| compound | space group | functional | energy of formation [eV/atom] |
|---|---|---|---|
| β-CdP2 | P4_32_12 | r²SCAN+rVV10 | -0.18 |